Calculated properties

crystal	symmetry	case	theory	result	experimental value
Pr2Cd6O8(O2)	C2/m	-	r²SCAN	density 7.25 g/cm³; energy above competing phases 135 meV/atom	-
Y5B2	P-3m1, No. 164	-	r²SCAN	density 4.07 g/cm³; energy above competing phases 282 meV/atom; cohesive energy 4.70 eV/atom; states at Fermi level 0.71 per eV per atom	-
Cu5Si2S	I4/mmm	-	r²SCAN	density 6.16 g/cm³; energy above competing phases 315 meV/atom; cohesive energy 3.86 eV/atom; states at Fermi level 0.38 per eV per atom	-
Ni2AlO4	Fd-3m, No. 227	-	r²SCAN+U	density 5.16 g/cm³; energy above competing phases 51 meV/atom; states at Fermi level 0.42 per eV per atom	-
PtMoS4	P63/mmc	-	r²SCAN+rVV10	density 6.12 g/cm³; energy above competing phases 85 meV/atom; cohesive energy 4.70 eV/atom	-
Heusler Cu2TiAl	-	-	r²SCAN	density 6.27 g/cm³; cohesive energy 4.35 eV/atom; states at Fermi level 0.398 per eV per atom	-
Fe2P-type Mn2P	P-62m	-	r²SCAN	density 6.26 g/cm³; energy above competing phases 13 meV/atom; cohesive energy 3.82 eV/atom; states at Fermi level 0.48 per eV per atom	density = 6.333 g/cm³ (X-ray)
B2O2S	P-1, No. 2	-	r²SCAN+rVV10	density 2.03 g/cm³; energy above competing phases 34 meV/atom; cohesive energy 6.12 eV/atom	-
CaPtP2F2	P21/c, No. 14	NM calculation	r²SCAN	density 6.03 g/cm³; cohesive energy 5.01 eV/atom	-
TaPd2Ge3	Pnma, No. 62	-	r²SCAN	density 10.07 g/cm³; energy above competing phases 135 meV/atom; cohesive energy 4.89 eV/atom; states at Fermi level 0.33 per eV per atom	-
Y3O3TeCl	P4/nmm, No. 129	-	r²SCAN+rVV10	density 5.48 g/cm³; energy above competing phases 0 meV/atom; cohesive energy 6.55 eV/atom	-
BiRhRuO6	P-31m	-	r²SCAN+rVV10	density 7.49 g/cm³; energy above competing phases 55 meV/atom; cohesive energy 4.69 eV/atom; states at Fermi level 0.32 per eV per atom	-